First-principles data

crystal, space group, case, theory, remark, result
ordered In0.4Al0.6P0.8Sb0.2 (010), Cm, slab thickness = 6.1 Å, r2SCAN+SOC, doubtful: it includes the strain energy of another functional's geometry, E_surf 0.81 J m⁻²
orthorhombic nickel monogermanide (110), Pnma, slab thickness = 4.3 Å, MACE-MPA-0 (machine-learned potential), -, E_surf 1.26 J m⁻²
Pt2Cu3, P42/m, -, PBEsol, -, average DOS within approximately ±0.4 eV of the Fermi level 0.651 states/eV per atom
neodymium tritelluride, Cmcm, "free-standing 2D crystal, N = 2 layers", rVV10, doubtful, average DOS within approximately ±0.2 eV of the Fermi level 0.514 states/eV per atom
Rh2Sn3, P63/mmc, "(11-20) surface, 6.3 Å film", HSE06, -, average DOS within approximately ±0.2 eV of the Fermi level 0.470 states/eV per atom
ordered HfS0.4Se1.2Te0.4, P3m1, "neutral missing tellurium atom (site 2 of 2), calculated in a cell of 45 atoms", HSE12, -, average DOS within approximately ±0.4 eV of the Fermi level 0.204 states/eV per atom
RuSn2, I4/mcm, "substitutional yttrium impurity at the ruthenium site, 1/8 substitution", PBEsol, -, average DOS within approximately ±0.4 eV of the Fermi level 0.583 states/eV per atom
VRh3 (0001), P6_3/mmc, slab thickness = 12.8 Å, LDA, -, average DOS within approximately ±0.2 eV of the Fermi level 1.058 states/eV per atom
AgCuHgSnS4, I-4, "substitutional manganese impurity at the copper site, 1/8 substitution", r²SCAN, "doubtful: the moment doesn't fit the electron count, so bands are partly filled on this k-mesh", total magnetization of the cell 4.75 Bohr magnetons; maximum site-projected spin moment 4.294 Bohr magnetons
EuZnIn, Imm2, -, PET-OMat-S (machine-learned potential), -, average volume per atom 25.6 Å^3/atom
Bi2Sb4Se3Te6, Cm, "sheet, 1 layer", PBEsol+D3(BJ), -, directionally averaged hole effective mass (harmonic mean) 0.465 mₑ
Fe3Pt4Ni2 (100), C2/m, slab thickness = 11.8 Å, r2SCAN+rVV10, -, average DOS within approximately ±0.2 eV of the Fermi level 0.688 states/eV per atom; near-E_F spin polarization -54.69 %
RhZn2Ga, P4/mmm, "substitutional cobalt impurity at the rhodium site, 1/8 substitution", r²SCAN, -, lattice parameter along the a axis 3.739 Å; unit cell dimension c 3.895 Å; mean distance between the dopant and its 12 nearest neighbours 2.624 Å; relative change in volume per atom -0.807 %
Ba2GeBi5, I4mm, -, HSE06, -, average DOS within approximately ±0.4 eV of the Fermi level 0.428 states/eV per atom
ordered Zr0.75Ti0.25Se, Fdd2, -, r²SCAN, -, crystallographic density D_x 6.825 g/cm^3; average nearest-neighbor distance ⟨d_NN⟩ 2.698 Å; lattice parameter along the a axis 12.15 Å; unit-cell parameter b 14.55 Å; unit cell dimension c 7.020 Å; average distance from Ti to its 8 nearest neighbors 2.875 Å
Sr3Ca2Al5Sn, P-6m2, "neutral missing calcium atom, relative to the pure elements, supercell of 33 atoms", HSE06, doubtful: it includes the strain energy of another functional's geometry, formation energy 1.31 eV